First-principles data

Formula, Symmetry, Functional, Mean formation energy of a set of vacancies [eV]
Sc12Co2OsSnSi2, Immm, DFT-r2SCAN, 1.76